Computed values

When CaAg2Ga3 in P6/mmm is calculated with AM05, the near-Fermi-level density of states (DOS, window half-width ≈ 0.2 eV) is 0.285 states/eV per atom.